Computed values

A Fe atom (in C4FeO4; bonded to 4 C, and to O of the surface) of the adsorbed product of the step Fe(CO)5 → Fe(CO)4* + CO on hydroxylated (0001) surface of α-Al₂O₃ with a bridging OH density of 15.3 nm⁻² (adsorbate coverage of 0.73 per nm²) was studied in PBEsol ΔSCF on r2SCAN+rVV10 geometries (remark: not checked against measurements; the product may have lower forms; less sure, as electrons probably drifted into a level that the hole pulls down; less sure for a transition metal in a compound), where its shift in Fe 2p3/2 core ionisation energy relative to iron attached to 5 C in Fe(CO)₅ gas equals -2.59 eV.